Computed values

Task: estimate the WC result for trigonal NbSiC₂ (space group P3m1).
Answer: density of electronic states g(E) within roughly 0.4 eV on either side of the Fermi level 0.412 states/eV per atom